Computed values

We ran r2SCAN+U on Er2CuSe2O14Te2 (P-1, No. 2) and found that its ρ_calc is 5.98 g/cm^3 and its energy above the lowest-energy combination of other phases is 36 meV per atom.

When Fe2TeO6 (iron(III) tellurate) (Pbcn, No. 60) is calculated with r2SCAN+U, the ρ_calc is 5.82 g/cm^3.

When GaCoY (Pnma, No. 62) (spin-restricted) is calculated with r2SCAN, the cell volume per atom is 17.5 Å3/atom.

When InSrF5 (C2/c, No. 15) is calculated with HSE06, the theoretical minimum direct energy gap is 6.85 eV.

We ran r2SCAN+rVV10 on suolunite (Ca2Si2O5(OH)2·H2O) and found that its heat of formation is -2.48 eV per atom.

When Bi4In4Ba3 (Immm, No. 71) is calculated with r2SCAN+rVV10, the cell volume per atom is 35.2 Å3/atom.

We ran r2SCAN+D4 on the (20-1) surface of P4O3S6 (P21/m, No. 11) and found that its surface energy is 0.14 J/m2.

We ran r2SCAN+U on Nb6Mn3O11 (P-3m1, No. 164) and found that its ρ_calc is 6.08 g/cm^3 and its energy above the lowest-energy combination of other phases is -39 meV per atom.

When the (103) surface of Al3Ru2Mn (P4/mmm, No. 123) is calculated with r2SCAN, the surface energy is 2.18 J/m2.

When Ti2Ca3O7 (Cmc21, No. 36) is calculated with r2SCANh, the cell volume per atom is 11.8 Å3/atom.

When CoNb2B2 (P4/mbm, No. 127) is calculated with r2SCAN, the heat of formation is -0.66 eV per atom.

When the (100) surface of InPt8 (I4/mmm, No. 139) is calculated with r2SCAN, the surface energy is 1.83 J/m2.